Computed values

[SG4] Ca2Ni2Ga3 (C2/m), (100) surface, 4.5 Å film (remark: doubtful: it includes the strain energy of another functional's geometry): surface energy = 1.04 J m-2
[HSE06] NpS (Fm-3m): magnetic moment per atom = 1.88 μB/atom
[r2SCAN] LaPdZnGe2 (I-4m2), neutral germanium vacancy, 25-atom simulation cell: mean radial shift ⟨Δr⟩ of the defect's first neighbours (negative if inward) = -0.246 Å, maximum host-atom displacement Δr_max = 0.390 Å
[PET-OMat-S (machine-learned potential)] Mn4Fe2PtNi3 (P4mm): E_f = 0.01 eV atom⁻¹
[LDA] CsHIF7 (P-1), thallium substituting for cesium, 1/4 substitution (remark: doubtful: it includes the strain energy of another functional's geometry): substitution energy = 3.12 eV
[r2SCAN] Li7TaO6 (R3): theoretical largest energy gap near the Fermi level = 4.968 eV, theoretical E_gap (HOMO-LUMO) = 4.968 eV
[r2SCAN] Ra4TeSH4 (Cmmm): electron effective mass m* = 0.39 m_0
[HSE06] InAl4As3Sb2 (C2), (100) surface, 9.4 Å thick film: ionization potential (IP) = 5.37 eV